First-principles data

crystal & system & method & remark & result \\
\hline
bare TiN(100) & reaction RuO4 → RuO3* + O* at a full inhibitor layer of benzaldehyde (bound by benzaldehyde → benzaldehyde*; 2.2 per nm²), less one molecule per cell,, 1.78 nm² cell, gas at 10 Pa & transition-state theory on optB88-vdW//r²SCAN+rVV10 & not checked against measurements; from a constrained structure, not a true saddle; its electronic state is in doubt; with estimated vibrations & log10 of the reaction probability per impingement at T = 250 °C 0.0 \\
m-HfO2(-111) with surface hydroxyls present as bridging OH (2.3 nm⁻²) and terminal OH (2.3 nm⁻²) & reaction O-H* + Hf(NEtMe)4 → O-Hf(NEtMe)3* + HNEtMe (Hf(NEtMe)4 = tetrakis(ethylmethylamido)hafnium), 10 Pa gas pressure, 1.31 nm² cell & transition-state theory on ωB97M-V//r²SCAN+rVV10 & r2SCAN+rVV10 missed its lab check on sticking probabilities & Arrhenius activation energy at 250 °C, relative to the adsorbed state 0.16 eV; lg(k/s⁻¹) for the reaction starting from the adsorbed state, 250 °C 10.7; log10 k_r (reverse reaction, k_r in s⁻¹) at 250 °C 3.4; log10 of the reaction probability per impingement at T = 250 °C 0.0 \\
bare W(110) & reaction MoCp2H2 → MoH(C5H5)2* + H* (MoCp2H2 = bis(cyclopentadienyl)dihydridomolybdenum) at a full inhibitor layer of aniline (bound by aniline → C6H6N* + ½ H2; 2.7 per nm²), 1.48 nm² cell, gas at 10 Pa & transition-state theory on rev-vdW-DF2//r²SCAN+rVV10 & not checked against measurements; a higher saddle may lie on the way; a spectator ligand has slipped on or left its metal; from a constrained structure, not a true saddle; other bonds change too; the inhibitors move aside, over an unknown barrier; the top may be a constrained point on the way into the layer; with estimated vibrations & log10 k_r (reverse reaction, k_r in s⁻¹) at 250 °C 12.8 \\